Simulation summary

Li2FeSiO4 (Pmn21); r²SCAN+U; Fe 3d electron count per atom (filled states) 6.2; DOS-weighted average of E − E$_{VBM}$ over occupied Fe 3d states -3.29 eV; Si 3p electron count per atom (filled states) 0.9; DOS-weighted average of E − E$_{VBM}$ over occupied Si 3p states -5.62 eV; O 2p electron count per atom (filled states) 5.3; DOS-weighted average of E − E$_{VBM}$ over occupied O 2p states -4.04 eV
Mg4PuN5 (I4/m, #87); DFT-HSE06; calculated E$_g$ (direct) 2.28 eV
PdInBi (F-43m); DFT-HSE06; calculated band gap with SOC 0.00 eV
trigonal W$_3$MoTe$_2$Se$_4$S$_2$ (#156); r²SCAN+rVV10; elastic tensor component C$_{11}$ 191 GPa; elastic tensor component C$_{12}$ 47.2 GPa; elastic tensor component C$_{13}$ 11.5 GPa; elastic tensor component C$_{33}$ 50.6 GPa; elastic tensor component C$_{44}$ 16.4 GPa; elastic tensor component C$_{14}$ -0.2 GPa
tetragonal LaMg$_4$Ni$_2$ (#136); DFT-r2SCAN; rigidity modulus 22.3 GPa; Young's modulus (Y) 59.1 GPa; Poisson ratio 0.32; calculated density 4.19 g/cc; incompressibility K 55.4 GPa; A^U 2.4
monoclinic Tl$_2$VI$_4$Br$_2$ (#12); r²SCAN+U+rVV10; DOS-weighted average of E − E$_{VBM}$ over occupied I 5p states -1.51 eV; Br 4p electron count per atom (filled states) 5.3; DOS-weighted average of E − E$_{VBM}$ over occupied Br 4p states -2.51 eV
Ba3AgNbS6 (R-3c); r²SCAN+rVV10; ⟨V$_{Bader}$⟩(Ag) 21.4 Å3; ⟨V$_{Bader}$⟩(Ba) 25.9 Å3; ⟨V$_{Bader}$⟩(Nb) 11.8 Å3; ⟨V$_{Bader}$⟩(S) 28.4 Å3
tetragonal Sr$_2$Rh$_3$PdBi$_4$ (#115); r²SCAN+rVV10; ε″ (interband, 3 eV) 7.3; ε″ (interband, 5 eV) 8.0
C7H5N5 (P21/m); r²SCAN+rVV10; electron effective mass m* along a direction tilted 15° from the reciprocal axis a* 3.4 m0; electron effective mass at 15° from the c axis 11 m0; electron effective mass along b 17 m0
AgC6F5 (Cmcm); GW (G₀W₀@r²SCAN); calculated energy gap 4.82 eV
orthorhombic Nb$_{12}$Sn$_3$Te (#47); DFT-r2SCAN; average imaginary part of the interband relative permittivity (800–2500 nm) 46
tetragonal CaScHfPt$_2$ (#119); DFT-r2SCAN; Fermi-level density of states g(E$_F$) in the presence of SOC 0.75 per eV per atom; E$_{coh}$ (SOC) 5.49 eV per atom
hexagonal MgNi (#194); DFT-r2SCAN; σ$_{abs}$/V for a small spherical nanoparticle in water at λ = 400–700 nm 21 μm²/μm³; σ$_{abs}$/V for a small spherical nanoparticle in water at λ = 700–1350 nm 4.7 μm²/μm³
monoclinic SrAl$_2$H$_8$ (#12); r²SCAN shifted to the HSE06 gap; lowest photon energy with direct absorption coefficient α$_{dir}$ ≥ 1 μm⁻¹ 5.42 eV; calculated absorption onset relative to the band gap 0.79 eV; lowest photon energy with direct absorption coefficient α$_{dir}$ ≥ 10 μm⁻¹ 5.95 eV; absorption coefficient at 589 nm from direct transitions 0.00 per μm; limiting efficiency of a 0.5-micrometre-thick solar cell based on the direct absorption spectrum 0.0 %
hexagonal Y$_3$IrGa$_3$Si$_2$ (#189); DFT-r2SCAN; plasma energy 2.97 eV; root-mean-square Fermi velocity 5.44 ×10⁵ m/s; ρ$_{0λ}$ product 31.4 ×10⁻¹⁶ Ω m²; lowest plasma frequency ω$_p$ 2.81 eV; largest intraband plasma frequency 3.28 eV; product of bulk resistivity and mean free path (ρ$_{0λ}$) along the optimal axis 22.5 ×10⁻¹⁶ Ω m²
Sr2Y2Si2O (I4/mmm); DFT-r2SCAN; plasma energy 0.80 eV; root-mean-square Fermi velocity 2.75 ×10⁵ m/s; ρ$_{0λ}$ product 246 ×10⁻¹⁶ Ω m²; lowest plasma frequency ω$_p$ 0.50 eV; largest intraband plasma frequency 0.92 eV; product of bulk resistivity and mean free path (ρ$_{0λ}$) along the optimal axis 206 ×10⁻¹⁶ Ω m²
monoclinic Mg$_4$AgSn (#15); DFT-r2SCAN; Ag 4d partial density of states at the Fermi level per eV per Ag atom 0.025; Sn 5s partial density of states at the Fermi level per eV per Sn atom 0.045; Sn 5p partial density of states at the Fermi level per eV per Sn atom 0.48
monoclinic K$_3$Li$_2$AuF$_9$ (#12); DFT-r2SCAN; distance to the convex hull 31 meV atom⁻¹; crystal binding energy relative to isolated atoms 3.58 eV per atom; calculated density 4.01 g/cc; E$_{form}$ (SOC) -2.454 eV per atom
rhombohedral SrAu$_6$Si (#166); DFT-HSE06; calculated energy gap 0.00 eV
tetragonal La$_5$RhS$_4$ (#139); r²SCAN+rVV10; λ at the reflectance dip 530 nm; reflectance at the dip 21 %
triclinic C$_{22}$H$_{28}$N$_2$NiO$_{10}$ (#2); r²SCAN+rVV10; conduction-band density-of-states effective mass 4.2 m0; N$_c$ at 300 K 2.1e+20 cm^-3; gap to the next-higher conduction band in the same spin channel 0.21 eV; exchange splitting between the conduction band minima of the two spin channels 0.01 eV; hole effective mass 12 m0; valence-band density-of-states effective mass 7.0 m0
cubic Y$_6$Pt$_{13}$Ga$_4$ (#229); DFT-r2SCAN; Y 4d partial density of states at the Fermi level per eV per Y atom 0.40; Pt 5d partial density of states at the Fermi level per eV per Pt atom 0.11; Ga 4s partial density of states at the Fermi level per eV per Ga atom 0.027; Ga 4p partial density of states at the Fermi level per eV per Ga atom 0.27
cubic VCrRuAl (#216); DFT-r2SCAN; D(E$_F$) 0.54 per eV per atom
orthorhombic Sr$_2$BiInSe$_5$ (#36); r²SCAN+rVV10; CBM effective mass 0.25 m0
orthorhombic Mn$_4$GeS$_8$ (#22); r²SCAN shifted to the HSE06 gap; RI (long-wavelength limit) 3.01; high-frequency dielectric constant ε$_∞$ 9.07; refractive index at 589 nm 3.16; static electronic birefringence 0.372; birefringence at 589 nm 0.781; lowest photon energy with direct absorption coefficient α$_{dir}$ ≥ 1 μm⁻¹ 1.12 eV
monoclinic Sr$_2$GaSbAs (#11); r²SCAN+rVV10; ε″ (interband, 0.5 eV) 2.6; ε″ (interband, 0.75 eV) 2.1; ε″ (interband, 1 eV) 3.6; ε″ (interband, 1.25 eV) 4.9; ε″ (interband, 1.5 eV) 9.2; ε″ (interband, 2 eV) 5.3
La2BiS (R-3m); r²SCAN+rVV10; d$_{NN}$(La–S) 3.02 Å; d$_{NN}$(La–Bi) 3.24 Å
LaMgPdZn2 (Imm2, #44); DFT-r2SCAN; volume per atom 20.6 Å³ per atom
monoclinic Cs$_3$Y$_2$ScSe$_6$ (#12); r²SCAN+rVV10; m$_h$* along a 0.54 m0; m$_h$* along b 0.54 m0; effective mass of holes along c* 4.3 m0
orthorhombic Rb$_3$Cd$_2$Cl$_4$F$_3$ (#44); r²SCAN+rVV10; effective electron mass in the c direction 0.36 m0; a-axis electron effective mass 0.51 m0; electron effective mass along b 0.62 m0
orthorhombic RbNa$_2$BO$_3$ (#59); DFT-r2SCAN; electron effective mass along b 0.38 m0; effective electron mass in the c direction 0.51 m0; a-axis electron effective mass 0.55 m0
rhombohedral CsK$_2$Cu$_3$As$_2$ (#166); r²SCAN+rVV10; bulk modulus 29 GPa